Computed values

r2SCAN+rVV10//rev-vdW-DF2 run on Ru(EtCp)(dmpd) adsorbed on Ru(10-15) precovered with 1.2 (EtCp) per nm², 1.69 nm² cell, dmpd: 2,4-dimethylpentadienyl (remark: the same calculation in rev-vdW-DF2 missed its lab check on clean surfaces) finished: adsorption energy, with more negative values meaning stronger binding = -4.27 eV, adsorption energy difference from the bare surface (positive if weaker) = 0.43 eV
optB88-vdW//rev-vdW-DF2 run on CH3 on Si-terminated tetragonal MoSi2(112) in the presence of preadsorbed molybdenum (19.4 × 10¹⁴ atoms/cm²), 1.24 nm² cell (remark: the same calculation in rev-vdW-DF2 missed its lab check on clean surfaces; the surface itself rearranges; the layer rearranges into a lower form than its reference) finished: adsorption energy, with more negative values meaning stronger binding = -3.00 eV, adsorption energy difference from the bare surface (positive if weaker) = -0.18 eV
RPBE-D3//r2SCAN+rVV10 run on EtSH adsorbed on bare NiO(100), coverage 0.73 per nm², intact (remark: not checked against measurements; no Hubbard U) finished: Ead (negative values indicate attraction to the surface) = -0.96 eV
RPBE-D3//r2SCAN+rVV10 run on MoO2Cl2 adsorbed on AlN(0001), with three F for every four top Al atoms, coverage 1.00 per nm², intact (remark: not checked against measurements; the slab has an unscreened polarization field; a bond of the surface opens) finished: Ead (negative values indicate attraction to the surface) = -2.66 eV
optB88-vdW//rev-vdW-DF2 run on I atom on Ni-terminated δ-Ni2Si(100) with axes b < a < c and a precoverage of 13.4 Si atoms nm⁻², 1.05 nm² cell (remark: the same calculation in rev-vdW-DF2 missed its lab check on clean surfaces; the surface itself rearranges) finished: adsorption energy, with more negative values meaning stronger binding = -2.78 eV, adsorption energy difference from the bare surface (positive if weaker) = 0.29 eV
ωB97M-V//r2SCAN+rVV10 run on iPrOH adsorbed on bare rutile TiO2(110), coverage 0.87 per nm², intact (remark: depends on the slab's thickness) finished: Ead (negative values indicate attraction to the surface) = -1.55 eV
rev-vdW-DF2 run on N(CH3)2-precovered (3.9 nm⁻²), Si-terminated NbSi2(10-12) with adsorbed SiHCl3, 1.53 nm² cell (remark: this method missed its lab check on clean surfaces) finished: adsorption energy, with more negative values meaning stronger binding = -0.40 eV
RPBE//rev-vdW-DF2 run on AlI3/I-covered γ-TiAl(110) (Al-terminated, 6.6 I/nm²), 1.37 nm² cell (remark: the same calculation in rev-vdW-DF2 missed its lab check on clean surfaces; the surface itself rearranges; the layer rearranges into a higher form than its reference, and a lower one may exist; an adsorbed state may be short-lived; may include a further rebuilding of the surface) finished: adsorption energy, with more negative values meaning stronger binding = 3.20 eV